transition-state theory on r2SCAN+rVV10 gives the etch step (*Si)SiCl3 + HF(g) → *SiH + SiCl3F(g) (HF breaking the last Si-Si back bond) on Si(111) covered by 1 ML H (one per top Si atom) (1.15 nm² surface cell) (remark: this method missed its lab check on barriers) a log10 r (r in s⁻¹ per free site) from the gas phase at 1 Torr, 25 °C of -22.3, a log10 r (r in s⁻¹ per free site) from the gas phase at 1 Torr, 250 °C of -11.6, a log10 r (r in s⁻¹ per free site) from the gas phase at 1 Torr, 600 °C of -5.7, a common logarithm of the elementary-step rate constant in s⁻¹ at 25 °C, referenced to the adsorbed state of -16.6 and a common logarithm of the elementary-step rate constant in s⁻¹ at 250 °C, referenced to the adsorbed state of -4.6.
transition-state theory on rev-vdW-DF2//r2SCAN+rVV10 predicts that the etch step (*Si)2(*SiF)GeF + HF(g) → (*Si)(*SiF)GeF2 + *SiH (HF breaking the Ge-Si back bond) on Si0.5Ge0.5(100)-2×1 capped with one F per dimer atom (1.22 nm² cell, Ge site starting with one 1.74 Å bond to F and 2.40, 2.41 and 2.46 Å bonds to Si) (remark: r2SCAN+rVV10 missed its lab check on barriers; one random arrangement of the alloy) has a log10 r (r in s⁻¹ per free site) from the gas phase at 1 Torr, 25 °C of -16.9, a log10 r (r in s⁻¹ per free site) from the gas phase at 1 Torr, 250 °C of -8.4, a log10 r (r in s⁻¹ per free site) from the gas phase at 1 Torr, 600 °C of -3.8, a common logarithm of the elementary-step rate constant in s⁻¹ at 25 °C, referenced to the adsorbed state of -14.6, a common logarithm of the elementary-step rate constant in s⁻¹ at 250 °C, referenced to the adsorbed state of -2.9 and a common logarithm of the elementary-step rate constant in s⁻¹ at 600 °C, referenced to the adsorbed state of 3.3.
transition-state theory on HSE06-D3(BJ)//r2SCAN+rVV10 gives the reaction O-SiH3* + H2O → O-SiH2(OH)* + H2 (co-reactant's ligand exchange; following O-H* + SiH3(NiPr2) → O-SiH3* + HNiPr2; the grafted Si is bonded to one O of the surface) on amorphous SiO2 with a surface OH concentration of 4.1 per nm² (1.45 nm² surface cell) (remark: r2SCAN+rVV10 missed its lab check on barriers; one patch of a glass that a learned potential made) a log10 r (r in s⁻¹ per free site), from the gas phase at 1 Torr and 100 °C of -7.4, a log10 r (r in s⁻¹ per free site), from the gas phase at 1 Torr and 200 °C of -5.9, a log10 r (r in s⁻¹ per free site), from the gas phase at 1 Torr and 300 °C of -5.0, a log10 r (r in s⁻¹ per free site), from the gas phase at 1 Torr and 400 °C of -4.3, a log k (base 10, s⁻¹) referenced to the adsorbed state, T = 100 °C of -4.6 and a log k (base 10, s⁻¹) referenced to the adsorbed state, T = 200 °C of -1.6.
transition-state theory on RPBE//r2SCAN+rVV10 gives the etch step (*N)SiF3 + H(g) → *NH + SiF3(g) (H• breaking the last Si-N back bond, from the N side; once the site has reacted with 2 HF) on amorphous Si3N4 with 4.3 F and 4.3 NH per nm² (at a site with one Si that starts bonded to F at 1.57, F at 1.58, F at 1.58 and N at 1.67 Å, whose 1.67 Å bond breaks, 1.16 nm² cell) (remark: r2SCAN+rVV10 missed its lab check on barriers; a lower path may exist; its edge-sharing tetrahedra may be unusually reactive; one patch of a glass that a learned potential made; one site of one small amorphous model; semilocal DFT tends to lower or remove radicals' barriers; the surface is metastable, as it has a lower form) a log₁₀ of the barrier-crossing rate (s⁻¹ per free site) from the gas phase at 25 °C and 1 Torr of -15.2, a log₁₀ of the barrier-crossing rate (s⁻¹ per free site) from the gas phase at 250 °C and 1 Torr of -6.5 and a log₁₀ of the barrier-crossing rate (s⁻¹ per free site) from the gas phase at 600 °C and 1 Torr of -1.9.
transition-state theory on RPBE//r2SCAN+rVV10 predicts that the etch step (*Ge)2GeF2 + HF(g) → (*Ge)GeF3 + *GeH (HF breaking the Ge-Ge back bond; once the site has reacted with 1 F2) on Ge(111) with a monolayer of F (one on each outermost Ge atom) (1.25 nm² surface cell) (remark: r2SCAN+rVV10 missed its lab check on barriers; an adsorbed atom starts beneath the surface; other bonds change too) has a log₁₀ of the barrier-crossing rate (s⁻¹ per free site) from the gas phase at 25 °C and 1 Torr of -13.8, a log₁₀ of the barrier-crossing rate (s⁻¹ per free site) from the gas phase at 250 °C and 1 Torr of -6.2 and a log₁₀ of the barrier-crossing rate (s⁻¹ per free site) from the gas phase at 600 °C and 1 Torr of -2.1.
transition-state theory on RPBE//r2SCAN+rVV10 predicts that the etch step *Hf + *OH + HF(g) → *Hf-F + H2O(g) (HF turning OH into H2O; once the site has reacted with 1 HF) on bare (001) surface of monoclinic HfO2 (1.06 nm² surface cell) (remark: not checked against measurements; a lower path may exist; the products lie above the transition state; the surface is metastable, as it has a lower form) has a log10 r (r in s⁻¹ per free site) from the gas phase at 1 Torr, 250 °C of -0.8, a log10 r (r in s⁻¹ per free site) from the gas phase at 1 Torr, 600 °C of 0.6 and a common logarithm of the elementary-step rate constant in s⁻¹ at 25 °C, referenced to the adsorbed state of 4.3.
transition-state theory on r2SCAN+rVV10 predicts that the etch step CH3F(g) → CH3 (on 3 Ti) + F (on 3 Ti) (CH3F breaking its C-F bond) on clean Ti(0001) (1.19 nm² surface cell) (remark: not checked against measurements; r2SCAN+rVV10's magnetism here may be an artefact) has a log10 r (r in s⁻¹ per free site) from the gas phase at 1 Torr, 25 °C of 4.1, a log10 r (r in s⁻¹ per free site) from the gas phase at 1 Torr, 250 °C of 3.8, a log10 r (r in s⁻¹ per free site) from the gas phase at 1 Torr, 600 °C of 3.9, a common logarithm of the elementary-step rate constant in s⁻¹ at 25 °C, referenced to the adsorbed state of 8.0, a common logarithm of the elementary-step rate constant in s⁻¹ at 250 °C, referenced to the adsorbed state of 10.2 and a common logarithm of the elementary-step rate constant in s⁻¹ at 600 °C, referenced to the adsorbed state of 11.4.
transition-state theory on rev-vdW-DF2//r2SCAN+rVV10 gives the reaction SiHCl3(g) → SiHCl2* + Cl* (dissociative adsorption) at the two atoms of one dimer (bare Si and bare Si) on Si(001) 2×1 surface, H-terminated away from the reaction site, with one Sn atom immediately beneath the site (2.36 nm² surface cell) (remark: r2SCAN+rVV10 missed its lab check on barriers) a log10 r (r in s⁻¹ per free site), from the gas phase at 1 Torr and 400 °C of 1.9, a log10 r (r in s⁻¹ per free site), from the gas phase at 1 Torr and 600 °C of 1.8, a log10 r (r in s⁻¹ per free site), from the gas phase at 1 Torr and 800 °C of 1.8, a log10 r (r in s⁻¹ per free site), from the gas phase at 1 Torr and 1000 °C of 1.8, a log k (base 10, s⁻¹) referenced to the adsorbed state, T = 400 °C of 10.2 and a log k (base 10, s⁻¹) referenced to the adsorbed state, T = 600 °C of 10.6.
transition-state theory on HSE06-D3(BJ)//r2SCAN+rVV10 predicts that the reaction O-SiH2(NEt2)* + H2O → O-SiH2(OH)* + HNEt2 (co-reactant's ligand exchange; following O-H* + SiH2(NEt2)2 → O-SiH2(NEt2)* + HNEt2; the grafted Si is bonded to one O of the surface) on amorphous InGaZnO4 with a surface OH concentration of 6.9 per nm² (1.16 nm² surface cell) (remark: r2SCAN+rVV10 missed its lab check on barriers; a lower path may exist; one patch of a glass that a learned potential made) has a log10 r (r in s⁻¹ per free site), from the gas phase at 1 Torr and 100 °C of -1.4, a log10 r (r in s⁻¹ per free site), from the gas phase at 1 Torr and 200 °C of -0.9, a log10 r (r in s⁻¹ per free site), from the gas phase at 1 Torr and 300 °C of -0.6, a log10 r (r in s⁻¹ per free site), from the gas phase at 1 Torr and 400 °C of -0.4, a log k (base 10, s⁻¹) referenced to the adsorbed state, T = 100 °C of -0.6 and a log k (base 10, s⁻¹) referenced to the adsorbed state, T = 200 °C of 2.0.
transition-state theory on HSE06-D3(BJ)//r2SCAN+rVV10 predicts that the etch step Br2(g) → Br (on 1 O) + Br (on 1 Ti) (Br2 breaking its Br-Br bond) on clean TiO2(110) (rutile) (1.15 nm² surface cell) (remark: not checked against measurements; sensitive to the slab's thickness) has a log10 r (r in s⁻¹ per free site) from the gas phase at 1 Torr, 250 °C of -1.1, a log10 r (r in s⁻¹ per free site) from the gas phase at 1 Torr, 600 °C of 0.1, a common logarithm of the elementary-step rate constant in s⁻¹ at 25 °C, referenced to the adsorbed state of -5.5, a common logarithm of the elementary-step rate constant in s⁻¹ at 250 °C, referenced to the adsorbed state of 2.0 and a common logarithm of the elementary-step rate constant in s⁻¹ at 600 °C, referenced to the adsorbed state of 6.1.
transition-state theory on r2SCAN+rVV10 predicts that the reaction SiH4(g) + H* → SiH3* + H2(g) (exchange with a surface group; the molecule's H atom bonds to the surface group's H atom, and the rest of the molecule stays on the surface) at a surface N atom on AlN (000-1) face covered with adsorbed hydrogen (0.75 ML H coverage, 1.00 nm² surface cell) (remark: not checked against measurements) has a log10 r (r in s⁻¹ per free site), from the gas phase at 1 Torr and 1100 °C of 1.3, a log10 r (r in s⁻¹ per free site), from the gas phase at 1 Torr and 1350 °C of 1.6 and a log10 r (r in s⁻¹ per free site), from the gas phase at 1 Torr and 1600 °C of 1.8.
transition-state theory on RPBE//r2SCAN+rVV10 gives the etch step CHF3(g) → CHF2 (on 1 Cu) + F (on 3 Cu) (CHF3 breaking its C-F bond) on clean Cu(111) (0.88 nm² surface cell) (remark: not checked against measurements) a log10 r (r in s⁻¹ per free site) from the gas phase at 1 Torr, 25 °C of -31.4, a log10 r (r in s⁻¹ per free site) from the gas phase at 1 Torr, 250 °C of -16.3 and a log10 r (r in s⁻¹ per free site) from the gas phase at 1 Torr, 600 °C of -7.9.
transition-state theory on rev-vdW-DF2//r2SCAN+rVV10 gives the reaction NH3(g) + C2H5* → NH2* + C2H6(g) (exchange with a surface group; the molecule's H atom bonds to the surface group's C atom, and the rest of the molecule stays on the surface) at a surface Ga atom on otherwise clean GaN(11-20) (a neighbouring N bears H, 1.14 nm² cell) (remark: not checked against measurements) a log10 r (r in s⁻¹ per free site), from the gas phase at 1 Torr and 700 °C of -0.1, a log10 r (r in s⁻¹ per free site), from the gas phase at 1 Torr and 900 °C of 0.3, a log10 r (r in s⁻¹ per free site), from the gas phase at 1 Torr and 1100 °C of 0.7, a log k (base 10, s⁻¹) referenced to the adsorbed state, T = 700 °C of 4.2, a log k (base 10, s⁻¹) referenced to the adsorbed state, T = 900 °C of 5.7 and a log k (base 10, s⁻¹) referenced to the adsorbed state, T = 1100 °C of 6.7.